Calculated properties

[PET-MAD-S 1.6 (machine-learned potential)] Li1 Na1 Se1 (space group P4_2/mmc) (remark: without LO-TO splitting): highest-frequency Γ mode without LO–TO splitting = 332 cm⁻¹
[GGA-PBEsol] Al4 As4 Hg1 S1 (space group R3m), on the lattice of HgGa4As4S (remark: without LO-TO splitting): highest-frequency Γ mode without LO–TO splitting = 453 cm⁻¹